Simulation summary

Ag3 Br1 Cl3 (P2<sub>1</sub>/m)
functional: r2SCAN+rVV10
average Bader volume of Ag: 17.9 Å^3
average Bader volume of Br: 32.7 Å^3
average Bader volume of Cl: 24.1 Å^3

TlInHfBr6 (P-31c)
functional: r2SCAN+rVV10
average Bader volume of Tl: 33.6 Å^3
average Bader volume of In: 31.9 Å^3
average Bader volume of Hf: 12.6 Å^3
average Bader volume of Br: 39.6 Å^3

Ir1 Rh1 Sr6 (C2/m)
functional: r2SCAN+rVV10
average Bader volume of Sr: 33.8 Å^3
average Bader volume of Rh: 62.2 Å^3
average Bader volume of Ir: 61.7 Å^3

Cr5 Se4 Te4 (C2/m)
functional: r2SCAN meta-GGA
average Bader volume of Cr: 11.5 Å^3
average Bader volume of Te: 33.7 Å^3
average Bader volume of Se: 27.9 Å^3

O6 Pt1 Sr2 Ti1 (P2<sub>1</sub>/c)
functional: r2SCAN meta-GGA
average Bader volume of Sr: 15.4 Å^3
average Bader volume of Pt: 11.8 Å^3
average Bader volume of Ti: 6.8 Å^3
average Bader volume of O: 11.9 Å^3

RbAc2AgS4 (Cmcm)
functional: r2SCAN+rVV10
average Bader volume of Rb: 28.6 Å^3
average Bader volume of Ag: 21.3 Å^3
average Bader volume of Ac: 24.8 Å^3
average Bader volume of S: 33.8 Å^3

As1 Co2 Te1 (P-6m2)
functional: r2SCAN meta-GGA
average Bader volume of Co: 11.6 Å^3
average Bader volume of As: 19.2 Å^3
average Bader volume of Te: 23.7 Å^3

Al2 Ca3 Ga3 (Cmcm)
functional: r2SCAN meta-GGA
average Bader volume of Ca: 15.2 Å^3
average Bader volume of Ga: 32.8 Å^3
average Bader volume of Al: 18.7 Å^3

Ga1 In1 N1 Sr2 (P2<sub>1</sub>/m)
functional: r2SCAN+rVV10
average Bader volume of Sr: 20.6 Å^3
average Bader volume of In: 42.7 Å^3
average Bader volume of Ga: 24.5 Å^3
average Bader volume of N: 19.7 Å^3

Ba8 N2 Pt1 (C2/c)
functional: r2SCAN+rVV10
average Bader volume of Ba: 54.7 Å^3
average Bader volume of Pt: 47.5 Å^3
average Bader volume of N: 25.4 Å^3

AuIn3Sn2S8 (R3m)
functional: r2SCAN meta-GGA
average Bader volume of Au: 27.0 Å^3
average Bader volume of In: 15.8 Å^3
average Bader volume of Sn: 20.2 Å^3
average Bader volume of S: 27.0 Å^3

KNa2FeO3 (Pnma)
functional: r2SCAN+U
average Bader volume of K: 19.5 Å^3
average Bader volume of Na: 8.8 Å^3
average Bader volume of Fe: 9.9 Å^3
average Bader volume of O: 18.7 Å^3

Y<sub>2</sub>B<sub>6</sub>O<sub>10</sub>(OH)<sub>4</sub>·H<sub>2</sub>O (C2/c)
functional: r2SCAN+rVV10
average Bader volume of Y: 12.3 Å^3
average Bader volume of H: 1.5 Å^3
average Bader volume of B: 1.3 Å^3
average Bader volume of O: 14.3 Å^3

Ca2 Co1 N1 Pd1 (P4/mmm)
functional: r2SCAN meta-GGA
average Bader volume of Ca: 13.1 Å^3
average Bader volume of Co: 17.2 Å^3
average Bader volume of Pd: 31.1 Å^3
average Bader volume of N: 13.7 Å^3

O3 Ti2 (C2/m)
functional: r2SCAN+U
average Bader volume of Ti: 7.9 Å^3
average Bader volume of O: 11.1 Å^3

F8 H2 Pb1 Si1 (C2/m)
functional: r2SCAN+rVV10
average Bader volume of Pb: 22.0 Å^3
average Bader volume of Si: 2.3 Å^3
average Bader volume of H: 0.8 Å^3
average Bader volume of F: 13.9 Å^3

Ba1 Pd1 Sr1 (C2/m)
functional: r2SCAN+rVV10
average Bader volume of Ba: 41.2 Å^3
average Bader volume of Sr: 39.8 Å^3
average Bader volume of Pd: 44.6 Å^3

NbCoNiGa (F-43m)
functional: r2SCAN meta-GGA
average Bader volume of Nb: 13.3 Å^3
average Bader volume of Co: 13.0 Å^3
average Bader volume of Ni: 13.0 Å^3
average Bader volume of Ga: 13.3 Å^3

Au2 Zn1 Zr3 (P4/mmm)
functional: r2SCAN meta-GGA
average Bader volume of Zr: 15.6 Å^3
average Bader volume of Au: 25.4 Å^3
average Bader volume of Zn: 19.5 Å^3

Mg30NiFeO32 (P4/mmm)
functional: r2SCAN+U
average Bader volume of Mg: 4.5 Å^3
average Bader volume of Ni: 8.7 Å^3
average Bader volume of Fe: 9.0 Å^3
average Bader volume of O: 13.9 Å^3

Cu2 Ni1 Pd1 (P4/mmm)
functional: r2SCAN meta-GGA
average Bader volume of Ni: 11.3 Å^3
average Bader volume of Pd: 15.3 Å^3
average Bader volume of Cu: 11.1 Å^3

Ca1 P2 Rh1 Ru1 (I-4m2)
functional: r2SCAN meta-GGA
average Bader volume of Ca: 12.3 Å^3
average Bader volume of Ru: 16.7 Å^3
average Bader volume of Rh: 16.8 Å^3
average Bader volume of P: 16.6 Å^3

Cs1 K1 Se1 Sn1 Te2 (P-1)
functional: r2SCAN+rVV10
average Bader volume of Cs: 40.0 Å^3
average Bader volume of K: 23.6 Å^3
average Bader volume of Sn: 24.8 Å^3
average Bader volume of Te: 53.3 Å^3
average Bader volume of Se: 45.8 Å^3

Al5 Cr1 Zr1 (P4/mmm)
functional: r2SCAN meta-GGA
average Bader volume of Zr: 16.1 Å^3
average Bader volume of Cr: 20.9 Å^3
average Bader volume of Al: 16.7 Å^3